First-principles data

When monoclinic Ba2TaN3 (C2/c) is calculated with DFT-r2SCAN, the elastic constant (C44) is 23.5 GPa, the elastic constant (C55) is 39.6 GPa, the elastic constant (C66) is 18.9 GPa, the elastic constant (C15) is -11.4 GPa, the elastic constant (C25) is -8.5 GPa and the elastic constant (C35) is -4.9 GPa. We ran DFT-r2SCAN on monoclinic Mg4Cu2Ga3 (C2/m) and found that its elastic constant (C46) is -18.8 GPa. When cubic TiTaFe2 (Fm-3m) is calculated with DFT-r2SCAN, the elastic constant (C11) is 310 GPa, the elastic constant (C12) is 99.7 GPa and the elastic constant (C44) is 83.4 GPa. When monoclinic LiFeGe2O6 (C2/c) is calculated with r2SCAN+U, the elastic constant (C11) is 191 GPa, the elastic constant (C12) is 65.6 GPa, the elastic constant (C13) is 42.7 GPa, the elastic constant (C22) is 176 GPa, the elastic constant (C23) is 76.4 GPa and the elastic constant (C33) is 200 GPa. We ran DFT-r2SCAN on monoclinic Mn2AgAu8 (C2/m) and found that its elastic constant (C11) is 171 GPa, its elastic constant (C12) is 123 GPa, its elastic constant (C13) is 108 GPa, its elastic constant (C22) is 163 GPa, its elastic constant (C23) is 123 GPa and its elastic constant (C33) is 171 GPa. When monoclinic C4H6N7NaO2 (P2_1/c) is calculated with r2SCAN+rVV10, the elastic constant (C44) is 10.7 GPa, the elastic constant (C55) is 18.1 GPa, the elastic constant (C66) is 4.1 GPa, the elastic constant (C15) is -8.5 GPa, the elastic constant (C25) is 0.1 GPa and the elastic constant (C35) is -3.6 GPa. We ran r2SCAN+rVV10 on TaNi2Te2 (Pnma) and found that its elastic constant (C44) is 11.1 GPa, its elastic constant (C55) is 15.8 GPa and its elastic constant (C66) is 60.6 GPa. We ran DFT-r2SCAN on cubic Pd7Ga (Fm-3m) and found that its elastic constant (C11) is 217 GPa, its elastic constant (C12) is 166 GPa and its elastic constant (C44) is 66.6 GPa. When Cr2Te4O11 (P21/c) is calculated with r2SCAN+U, the elastic constant (C46) is 1.4 GPa. When monoclinic Y2CoGa2 (C2/m) is calculated with DFT-r2SCAN, the elastic constant (C44) is 47.3 GPa, the elastic constant (C55) is 45.4 GPa, the elastic constant (C66) is 53.9 GPa, the elastic constant (C15) is -11.1 GPa, the elastic constant (C25) is 11.8 GPa and the elastic constant (C35) is -2.2 GPa. When BaNiCr2O8 (R-3) is calculated with r2SCAN+U, the elastic constant (C11) is 119 GPa, the elastic constant (C12) is 30.5 GPa, the elastic constant (C13) is 38.1 GPa, the elastic constant (C33) is 66.2 GPa, the elastic constant (C44) is 41.6 GPa and the elastic constant (C14) is 15.2 GPa. We ran DFT-r2SCAN on orthorhombic Y3MnB7 (Cmcm) and found that its elastic constant (C11) is 337 GPa, its elastic constant (C12) is 82.2 GPa, its elastic constant (C13) is 67.4 GPa, its elastic constant (C22) is 322 GPa, its elastic constant (C23) is 75.7 GPa and its elastic constant (C33) is 369 GPa. We ran DFT-r2SCAN on tetragonal ordered YMg0.5Zn0.5 (P4/mmm) and found that its elastic constant (C11) is 78.8 GPa, its elastic constant (C12) is 35.3 GPa, its elastic constant (C13) is 44.0 GPa, its elastic constant (C33) is 57.0 GPa, its elastic constant (C44) is 49.8 GPa and its elastic constant (C66) is 35.3 GPa. We ran r2SCAN+U on tetragonal Dy2Mo2O7 (I4_1/a) and found that its elastic constant (C16) is -1.0 GPa. We ran DFT-r2SCAN on monoclinic Bi3HfNbO9 (P2_1) and found that its elastic constant (C46) is -1.7 GPa. When monoclinic SrCa2MgF8 (P2/m) is calculated with DFT-r2SCAN, the elastic constant (C11) is 107 GPa, the elastic constant (C12) is 69.7 GPa, the elastic constant (C13) is 53.4 GPa, the elastic constant (C22) is 145 GPa, the elastic constant (C23) is 48.2 GPa and the elastic constant (C33) is 168 GPa. We ran DFT-r2SCAN on orthorhombic LiSrAs (Pnma) and found that its elastic constant (C11) is 81.0 GPa, its elastic constant (C12) is 19.2 GPa, its elastic constant (C13) is 27.7 GPa, its elastic constant (C22) is 96.9 GPa, its elastic constant (C23) is 34.4 GPa and its elastic constant (C33) is 47.6 GPa. We ran DFT-r2SCAN on LiAgF5 (I-4) and found that its elastic constant (C11) is 39.6 GPa, its elastic constant (C12) is 18.9 GPa, its elastic constant (C13) is 13.8 GPa, its elastic constant (C33) is 174 GPa, its elastic constant (C44) is 11.1 GPa and its elastic constant (C66) is 8.0 GPa. When tetragonal Sc3Rh2In (P4/mmm) is calculated with DFT-r2SCAN, the elastic constant (C11) is 207 GPa, the elastic constant (C12) is 49.9 GPa, the elastic constant (C13) is 83.9 GPa, the elastic constant (C33) is 119 GPa, the elastic constant (C44) is 54.6 GPa and the elastic constant (C66) is 44.0 GPa. When monoclinic Y2ScZrP4 (P2/m) is calculated with DFT-r2SCAN, the elastic constant (C46) is 22.2 GPa. When monoclinic C3H2AgN3O3 (P2_1/c) is calculated with r2SCAN+rVV10, the elastic constant (C46) is 11.6 GPa. We ran DFT-r2SCAN on orthorhombic SmNiSi3 (Cmmm) and found that its elastic constant (C11) is 243 GPa, its elastic constant (C12) is 70.5 GPa, its elastic constant (C13) is 53.8 GPa, its elastic constant (C22) is 307 GPa, its elastic constant (C23) is 65.3 GPa and its elastic constant (C33) is 214 GPa. When monoclinic Sc6AsSe2S3 (C2/m) is calculated with DFT-r2SCAN, the elastic constant (C11) is 162 GPa, the elastic constant (C12) is 55.0 GPa, the elastic constant (C13) is 67.4 GPa, the elastic constant (C22) is 161 GPa, the elastic constant (C23) is 69.3 GPa and the elastic constant (C33) is 157 GPa. When cubic NiRhZnAl (F-43m) is calculated with DFT-r2SCAN, the elastic constant (C11) is 199 GPa, the elastic constant (C12) is 185 GPa and the elastic constant (C44) is 112 GPa.